orthorhombic SiSe2 (+1% (100) biaxial strain, out-of-plane dimension fixed) was studied in LDA, where its electron band mass equals 0.56 mₑ.

Cd4 S3 Te1 (P-43m, cubic) (uniaxial strain ∥ [111]: +2.4%, transverse dimensions constant) was studied in PBE+D3(BJ), where its electron band mass equals 0.09 mₑ.

Within PBE, InGaBN3 (Cm) is found to have an electron band mass of 0.22 mₑ.

W2MoO9 (Cmmm) (+2% biaxial strain in the (001) plane, other dimensions held) was studied in PBEsol (remark: doubtful: the gap is so narrow that the bands may be inverted), where its electron band mass equals 0.23 mₑ.